{"formula": "amorphous mixed oxide of indium, gallium and zinc in the atomic proportions 5:1:3", "case": "In atom (neighbours O at 2.04, 2.11, 2.22 and 2.23 Å; H at 1.84 Å; nearest metal In at 3.14 Å; 1.84 Å from the defect) at an O vacancy holding one H (charge -1; as H on metal; the missing O was bonded to 2 In, 1 Ga and 1 Zn; nearest metals In at 1.8 Å, In at 1.9 Å, In at 2.7 Å, In at 3.3 Å and Ga at 3.6 Å)", "xc": "DFT (r2SCAN)", "remark": "not checked against measurements; a learned potential made the glass; it may ionize in a larger cell; metals trap two of the electrons, and in HSE06 such forms are almost never as stable as charge +1; without the cell's charged background, about 0.2 eV higher per unit of positive charge; with the core hole its sign may differ", "In 1s binding energy shift without final-state effects, relative to the In average in the defect-free film [eV]": 0.17, "defect-induced initial-state shift in the In 1s binding energy of the same atom [eV]": 0.31}
{"formula": "adsorbate-free Ru(0001)", "case": "intact adsorbed H2, coverage 0.99 per nm²", "xc": "r2SCAN on r2SCAN+rVV10 geometries", "remark": "partly dissociated, with a bond stretched by over 18%; at best metastable, as a reacted form is lower", "work function with the adsorbate present [eV]": 4.87}
{"formula": "the gas-phase dissociative electron attachment e⁻ + SnH(NMe2)2 → SnH(NMe2) + NMe2⁻", "xc": "PBE0-D3(BJ)//ωB97X-D3(BJ)", "remark": "not checked against measurements", "reaction threshold energy from thermochemistry at 0 K [eV]": 0.59}
{"formula": "underdense amorphous InGaZnO₄ of density 5.53 g/cm³", "case": "Zn atom (with a share of the trapped electrons; neighbours O at 1.94, 1.99 and 1.99 Å; nearest metal Ga at 2.55 Å; 1.75 Å from the defect) at an O vacancy (charge 0; the missing O was bonded to 1 In, 1 Ga and 2 Zn; nearest metals Ga at 1.6 Å, Zn at 1.8 Å, In at 2.2 Å, Zn at 2.6 Å and Ga at 3.5 Å)", "xc": "HSE06 on r2SCAN geometries", "remark": "such values missed their lab check; a learned potential made the glass", "⁶⁷Zn NQCC (C_Q) [MHz]": 8.1, "electric-field-gradient (EFG) asymmetry η": 0.80}
{"formula": "vacancy-compensated Be-doped Pca2₁ Hf₀.₅Zr₀.₅O₂, Be on 3.12% of cation sites and vacancies on 1.56% of O sites", "case": "(111) film at +2% biaxial strain, one quasi-random Zr16Hf15BeO63 cell", "xc": "r2SCAN+rVV10", "average Bader charge of Be [e]": 1.75, "average Bader charge of Hf [e]": 2.73, "average Bader charge of Zr [e]": 2.69, "average Bader charge of O [e]": -1.36}
{"formula": "Co single atom + V_S(top) in free-standing 1T-HfS₂ monolayer", "case": "at the transition state for passing through", "xc": "r2SCAN+rVV10", "signed height from the midplane of the layer, positive above [Å]": 0.33, "Bader charge on the Co atom [e]": -0.42, "μ_Co (Hirshfeld) [μ_B]": 1.09, "spin moment of the whole cell (N↑ − N↓) [μ_B]": 1, "shortest Co–Hf interatomic distance [Å]": 2.37, "E_def of the sheet [eV]": 0.58}
{"formula": "interstitial C at an asymmetric Σ75 (3 4̄ 0)/(2 1̄1 10) GB in fcc Cu, 52.2°", "case": "site ranked 24 of 70 from the most stable by a learned potential, 1.04 solute atoms per nm²", "xc": "DFT (r2SCAN)", "remark": "not checked against measurements", "segregation energy vs. lowest-energy bulk site in Cu (E_seg < 0: bound) [eV]": -0.59}
{"formula": "β′-AgZn", "sg": "Pm-3m", "case": "r2SCAN structure", "xc": "HSE06 + Boltzmann transport with a constant relaxation time", "remark": "the same calculation in r2SCAN missed its lab check on Hall coefficients for a constant mean free path; the mean Hall coefficient's sign depends on the scattering that is assumed", "ordinary R_H at 295 K (low-field limit, negative if electron-like) [×10⁻¹⁰ m³/C]": 0.050}
{"formula": "elementary step SiH₂I* + * → SiHI* + H* on Mo₅Si₃(110) with Si termination", "xc": "optB88-vdW//rev-vdW-DF2", "remark": "not checked against measurements", "energy of reaction with all species adsorbed separately [eV]": -0.10}
{"formula": "N on O's site in amorphous In-Ga oxide (In:Ga = 1:1)", "case": "at an O site originally bonded to Ga at 1.81 Å, In at 2.05 Å, In at 2.21 Å", "xc": "HISS", "remark": "a learned potential made the glass; not checked against measurements, and a related check on crystals missed; a single hole may be bound too weakly; one site in one model", "U_eff [eV]": 0.21}
{"formula": "gaseous ReCl3", "xc": "ωB97M-V//PBE0-D3(BJ)", "remark": "a ground state's spin is unsure", "E_T − E_Q [kJ mol⁻¹]": 16.5, "energy of the broken-symmetry singlet relative to the quintet [kJ/mol]": 50.6}
{"formula": "amorphous Ga₂O₃ (a-Ga₂O₃)", "case": "O atom (bonded to 3 Ga; 3.14 Å from the defect) at interstitial H (charge +1; as a hydroxyl; nearest metals Ga at 2.4 Å, Ga at 2.5 Å, Ga at 2.6 Å, Ga at 2.7 Å and Ga at 3.2 Å)", "xc": "DFT (r2SCAN)", "remark": "such values missed their lab check; a learned potential made the glass", "¹⁷O QCC (C_Q) [MHz]": 6.15, "electric-field-gradient (EFG) asymmetry η": 0.30}
{"formula": "elementary step O₂* → 2 O* on RhAl(110) with mixed Al/Rh termination", "xc": "optB88-vdW//rev-vdW-DF2", "remark": "not checked against measurements", "energy of reaction with all species adsorbed separately [eV]": -4.57}
{"formula": "chlorine-terminated Si₀.₅Ge₀.₅ (100) in the 2×1 reconstruction with singly capped dimer atoms", "case": "one impact of a neutral 25 eV Ar atom, incident along the normal, aimed at a point 0.1 Å from the middle of the widest gap between the top atoms, on a line that passes 1.85 Å from Ge 1.2 Å below the top and 0.23 Å from Ge 2.5 Å below the top, slab at 0 K, depths below the host's highest atom, negative above it", "xc": "r2SCAN molecular dynamics", "remark": "one trajectory, not a mean", "E_kin,proj(t = 237.8 fs) [eV]": 2.68}
{"formula": "amorphous mixed oxide of indium, gallium and zinc in the atomic proportions 2:1:1", "case": "O atom (bonded to 2 In and 1 Ga; 2.79 Å from the defect) at interstitial H (charge -1; as H on metal; nearest metals Ga at 1.8 Å, In at 2.0 Å, Zn at 2.5 Å, In at 3.1 Å and Ga at 3.2 Å)", "xc": "HSE06 on r2SCAN geometries", "remark": "such values missed their lab check; a learned potential made the glass; usually not the lowest form at this charge", "¹⁷O QCC (C_Q) [MHz]": 5.40}
{"formula": "Ir-on-Ir(111) thermal ALD recipe with the dosing order (MeCp)Ir(1,5-COD) → O₃", "case": "doses: 10 Pa for 2 s then 100 Pa for 10 s, with 5 s purges, cod: 1,5-cyclooctadiene", "xc": "a mean-field microkinetic model on r2SCAN+rVV10//rev-vdW-DF2 (worse than guessing on published processes)", "remark": "this model missed its lab check; the model has no sink for the precursor's carbon, so any that stays limits growth; saturation is unsure, as dense layers rebuild the surface", "T_min of the ALD window (scan range 50–400 °C) [°C]": 325}